DFT results

When Sr2AgZn3Sn4 intermetallic [P-4m2, tetragonal] is calculated with DFT-r2SCAN, the resistivity times mean free path along worst axis is 56.5 ×10⁻¹⁶ Ω m².

We ran r2SCAN+rVV10 on SrAlBi [Pnma] and found that its resistivity times mean free path along worst axis is 151 ×10⁻¹⁶ Ω m².

We ran DFT-r2SCAN on Ni3RuAl4 [P4/mmm] and found that its resistivity times mean free path along worst axis is 25.3 ×10⁻¹⁶ Ω m².

When Zr4In2BN [P-3m1, trigonal] is calculated with DFT-r2SCAN, the resistivity times mean free path along worst axis is 51.0 ×10⁻¹⁶ Ω m².

When Pd4As3Se5 [R3, rhombohedral] is calculated with DFT-r2SCAN, the resistivity times mean free path along worst axis is 29.5 ×10⁻¹⁶ Ω m².

We ran DFT-r2SCAN on Y2Rh4Ge3 (yttrium rhodium germanide) [Cmce, orthorhombic] and found that its resistivity times mean free path along worst axis is 34.0 ×10⁻¹⁶ Ω m².

We ran r2SCAN+rVV10 on La3RuSb (lanthanum ruthenium antimonide) [Pnma, orthorhombic] and found that its resistivity times mean free path along worst axis is 87.5 ×10⁻¹⁶ Ω m².

We ran r2SCAN+rVV10 on La3Y2ScTe6 [C2/m] and found that its resistivity times mean free path along worst axis is 17.0 ×10⁻¹⁶ Ω m².

We ran DFT-r2SCAN on ScRh4CuIn2 [P4/mmm] and found that its resistivity times mean free path along worst axis is 21.9 ×10⁻¹⁶ Ω m².

When Zr2ZnC (zirconium zinc carbide) [R-3m, rhombohedral] is calculated with DFT-r2SCAN, the resistivity times mean free path along worst axis is 31.5 ×10⁻¹⁶ Ω m².

We ran DFT-r2SCAN on YRh12B6 (yttrium rhodium boride) [R-3m, rhombohedral] and found that its resistivity times mean free path along worst axis is 14.5 ×10⁻¹⁶ Ω m².

We ran DFT-r2SCAN on YPt2Zn5 intermetallic [Immm, orthorhombic] and found that its resistivity times mean free path along worst axis is 18.2 ×10⁻¹⁶ Ω m².

When SrNiUS4 (strontium nickel uranium sulfide) [P21/m, monoclinic] is calculated with DFT-r2SCAN, the resistivity times mean free path along worst axis is 240 ×10⁻¹⁶ Ω m² and the spin polarisation of current is -62 %.

We ran DFT-r2SCAN on Ti4Sn2N (titanium tin nitride) [Pbam, orthorhombic] and found that its resistivity times mean free path along worst axis is 30.1 ×10⁻¹⁶ Ω m².

We ran DFT-r2SCAN on LaCu2GaAl intermetallic [I-4m2, tetragonal] and found that its resistivity times mean free path along worst axis is 18.3 ×10⁻¹⁶ Ω m².

When Ni3Pt intermetallic [Pmm2, orthorhombic] is calculated with DFT-r2SCAN, the resistivity times mean free path along worst axis is 8.22 ×10⁻¹⁶ Ω m² and the spin polarisation of current is 36 %.

When PbIrBr6 (lead iridium bromide) [C2/m, monoclinic] is calculated with r2SCAN+rVV10, the resistivity times mean free path along worst axis is 270 ×10⁻¹⁶ Ω m².

We ran DFT-r2SCAN on MnCoSb [P4/nmm] and found that its resistivity times mean free path along worst axis is 18.0 ×10⁻¹⁶ Ω m² and its spin polarisation of current is 86 %.

When ThNiAs (thorium nickel arsenide) [I41md, tetragonal] is calculated with DFT-r2SCAN, the resistivity times mean free path along worst axis is 35.6 ×10⁻¹⁶ Ω m².

When La2Ni4PdSi3 (lanthanum nickel palladium silicide) [P-4m2, tetragonal] is calculated with DFT-r2SCAN, the resistivity times mean free path along worst axis is 38.3 ×10⁻¹⁶ Ω m².

When Ti2Fe2Co2InGa [P-4m2] is calculated with DFT-r2SCAN, the resistivity times mean free path along worst axis is 47.5 ×10⁻¹⁶ Ω m².

We ran DFT-r2SCAN on Sc4Rh2PtIn intermetallic [R-3m, rhombohedral] and found that its resistivity times mean free path along worst axis is 12.7 ×10⁻¹⁶ Ω m².

We ran DFT-r2SCAN on CrCuAl2 intermetallic [P4/mmm, tetragonal] and found that its resistivity times mean free path along worst axis is 17.7 ×10⁻¹⁶ Ω m².

When Sc2MnZn6 intermetallic [P-3m1, trigonal] is calculated with DFT-r2SCAN, the resistivity times mean free path along worst axis is 27.2 ×10⁻¹⁶ Ω m².